Computed values

the reaction cyclo[CH(O)CHCHCHCH]* → (Cp)* + O* on Rh(111) / harmonic transition-state theory on r²SCAN+rVV10//rev-vdW-DF2 (remark: the same calculation in rev-vdW-DF2 missed its lab check on barriers; the slab's lower magnetic state isn't used) / log10 of the rate constant of the forward reaction in s⁻¹ at 200 °C 7.2 / log10 of the rate constant of the forward reaction in s⁻¹ at 300 °C 8.2 / log10 of the rate constant of the forward reaction in s⁻¹ at 400 °C 8.9 / log10 of the reverse reaction rate per site in s⁻¹ at unit coverages and 300 °C -1.9
the reaction SiH2OC(CH3)(CHC(CH3)(O))* → acac* + SiH2* on Ni(111), acac: acetylacetonate / harmonic transition-state theory on rev-vdW-DF2 (remark: this method missed its lab check on barriers; the saddle has no imaginary mode on a rigid slab) / log10 of the rate constant of the forward reaction in s⁻¹ at 200 °C 6.7 / log10 of the rate constant of the forward reaction in s⁻¹ at 300 °C 7.8 / log10 of the rate constant of the forward reaction in s⁻¹ at 400 °C 8.6 / log10 of the reverse reaction rate per site in s⁻¹ at unit coverages and 300 °C 10.2
reaction MoCl₂* + H* → MoCl* + HCl* on the Mo(110) surface / harmonic transition-state theory on rev-vdW-DF2 (remark: this method missed its lab check on barriers; probably too high; only an estimate, as no saddle converged) / log10 of the forward rate constant in s⁻¹ at 200 °C, per site at unit coverages -17.3 / log10 of the forward rate constant in s⁻¹ at 300 °C, per site at unit coverages -11.4 / log10 of the forward rate constant in s⁻¹ at 400 °C, per site at unit coverages -7.3 / log10 of the reverse reaction rate per site in s⁻¹ at unit coverages and 300 °C 9.0
*HCHO → *HCO + *H on CoSi₂(111) (Si-terminated) / harmonic transition-state theory on RPBE//rev-vdW-DF2 / log10 of the rate constant of the forward reaction in s⁻¹ at 200 °C 7.7 / log10 of the rate constant of the forward reaction in s⁻¹ at 300 °C 8.7 / log10 of the rate constant of the forward reaction in s⁻¹ at 400 °C 9.4 / log10 of the reverse reaction rate per site in s⁻¹ at unit coverages and 300 °C 6.4 / log10 of the reaction probability per incident gas molecule at 300 °C -4.9